Simulation summary

At the PBEsol on HSE06 geometries level, a pair made of C on the O site and Mg on the Al site in sapphire (aluminium oxide) (charge -1, spin 1, about C1 symmetry, nucleus: Al with 5 O at 1.85 to 2.00 Å and 1 C at 1.93 Å, 1.93 Å from the atom with the most spin) (remark: the isotropic part lacks core polarization) shows a ²⁷Al isotropic hyperfine coupling constant of 24.1 MHz and a ²⁷Al dipolar hyperfine coupling b (A∥ = a_iso + 2b) of 4.84 MHz. According to DD-PBE0 on HSE06 geometries, Ir on the Al site in wurtzite aluminum nitride [P63mc] (charge -1, spin 3/2, about C3v symmetry, nucleus: Al with 4 N at 1.89 Å, 5.12 Å from the atom with the most spin) (remark: the isotropic part lacks core polarization) has a ²⁷Al isotropic hyperfine coupling constant of 3.05 MHz and a ²⁷Al dipolar hyperfine coupling b (A∥ = a_iso + 2b) of 0.37 MHz.